Computed values

At the DFT (r2SCAN) level, Al1 Cu2 S1 Se2(001) [No. 9] (top layer Se2S, then CuAl) shows a work function of 6.29 eV.
At the DFT (r2SCAN) level, In5 Ir1 Yb1(112) [No. 123] (top layer 2 In, then YbIrIn) shows a surface energy of 0.91 J/m².